We ran LDA on GeBi4Te7 (space group P-3m1) and found that its formation energy from the elements is -0.19 eV per atom. As measured, it has a formation enthalpy of -231.7 kJ/mol (298 K, EMF).